Calculated properties

According to LAK, InAlO3 (indium aluminum oxide) (R-3c, No. 167) has a calculated band gap of 2.85 eV.